DFT results

## AcOF (actinium oxyfluoride) in R-3m
r²SCAN+rVV10 results
energy above competing phases: -55 meV/atom

## LiCrTcO4 in Cmc2_1
r²SCAN+U results
energy above competing phases: 20 meV/atom